DFT results

According to r2SCAN, Ca1 F6 Si1 in R$\bar{3}$ has a shortest Si–F distance of 1.69 Å and a shortest Ca–F distance of 2.26 Å. According to r2SCAN, Ag4 Mg2 Sc3 in P$\bar{3}$m1 has an optical absorption per unit volume of a small spherical particle in water between 400 and 700 nm of 26 μm²/μm³ and an optical absorption per unit volume of a small spherical particle in water between 700 and 1350 nm of 6.0 μm²/μm³. According to r2SCAN, Fe2Ni in P-3m1 has a g(E$_F$) of 0.96 per eV per atom. According to r2SCAN+rVV10, Ca1 In4 Se8 Sn1 in R3m has an atomic volume of 28 Å3/atom. At the r2SCAN+U+rVV10 level, C$_4$H$_{14}$N$_2$O$_{10}$Te$_2$V$_2$ in P$\bar{1}$ shows an occupation n_5p per Te atom of 1.8 and a band center ε_5p − E$_{VBM}$ of occupied Te states of -4.24 eV. According to r2SCAN, Na3Cu4S4 in Pbam has a real part ε$_1$ of the complex permittivity for 633 nm light of 5.3 and an imaginary relative permittivity (2nk) at 633 nm of 0.56. At the r2SCAN+U shifted to the HSE06 gap level, Cr2 F6 In1 in C2 shows a refractive index (589 nm, 18° from c) of 1.65, a n$_b$(589 nm) of 1.67 and an index of refraction at 589 nm along a principal axis tilted 17° from a of 1.69. According to r2SCAN+rVV10, Br6 K1 Li1 Re1 in P$\bar{3}$1c has a VB1–VB2 splitting in the spin channel of the VBM of 0.00 eV. At the r2SCAN+U level, Co1 O6 Pt1 Sr2 in P$\bar{1}$ shows a magnetic moment of 0.5 μ_B/atom. At the r2SCAN+rVV10 level, C$_{14}$H$_8$AuFeN$_7$ in C2/m shows a shortest C–H distance of 1.08 Å, a shortest C–N distance of 1.16 Å, a smallest nitrogen–nitrogen separation d$_{min}$ of 1.32 Å, a shortest Fe–N distance of 1.87 Å and a shortest Au–C distance of 1.96 Å. At the r2SCAN+rVV10 level, Ag1 Sc1 Se4 Sn1 in Imma shows an occupation n_4d per Ag atom of 9.8, a mean energy of the filled silver 4d states measured from the Fermi level of -3.37 eV, an occupation n_3d per Sc atom of 1.5, an occupation n_5s per Sn atom of 1.3, a mean energy of the filled tin 5s states measured from the Fermi level of -7.88 eV and an occupation n_5p per Sn atom of 2.0. At the r2SCAN level, As1 Be2 H2 Rb1 in Cmcm shows a non-SOC r2SCAN band gap of 2.72 eV. According to r2SCAN+rVV10, Bi1 Cs3 F1 in P2$_1$/c has an occupation n_5p per Cs atom of 5.9, a band center ε_5p − E$_{VBM}$ of occupied Cs states of -10.14 eV, an occupation n_6s per Bi atom of 1.8, a band center ε_6s − E$_{VBM}$ of occupied Bi states of -9.63 eV, an occupation n_6p per Bi atom of 4.3 and a band center ε_6p − E$_{VBM}$ of occupied Bi states of -0.95 eV. According to HSE06, P1 Sb1 Sc2 in P6$_3$/mmc has a calculated energy gap of 0.0 eV. At the r2SCAN level, Ag1 Co5 S8 in F$\bar{4}$3m shows a bulk modulus B$_0$ of 110 GPa. According to r2SCAN, La6 Pd1 Pt2 Ru1 in R3 has a R at λ = 450 nm of 49 %, a R at λ = 550 nm of 49 %, a R at λ = 633 nm of 51 % and a R at λ = 650 nm of 51 %.